First-principles data

Compound	Symmetry	Theory	Result	expt.
trigonal COTh3	No. 156	DFT-r2SCAN	E_f -1.3 eV atom⁻¹	-
tetragonal As3RbZn4	No. 123	r2SCAN+rVV10 with independent particles and r2SCAN+rVV10's gap	ε∞ (IPA) 11.30; spread in the absorption edge across light polarizations 0.12 eV	-
tetragonal Cl4PtRb2	No. 123	r2SCAN+rVV10	E_f -1.6 eV atom⁻¹	-
orthorhombic Bi2GeO5	No. 36	DFT-HSE06	calculated band-gap energy 3.8 eV	Bi2GeO5 (orthorhombic, Cmc21): optical gap 3.35 eV (powder, nanostructure, from absorption edge near 370 nm, nanosheet microflowers, UV-vis diffuse reflectance)
orthorhombic CaNiSiZn	No. 63	r2SCAN, from the optical spectrum	plasma frequency of the Drude term 5.40 eV	-
Th2Ge	I4/mcm	isotropic Eliashberg theory in PBEsol	isotropic Eliashberg Tc 0.0 K	-
monoclinic S4SbTl2Y	No. 10	DFT-PBE	E_f -0.9 eV atom⁻¹	-
tetragonal Cu5GaZn2	No. 139	DFT-r2SCAN	magnetization M 0.0 μB/atom	-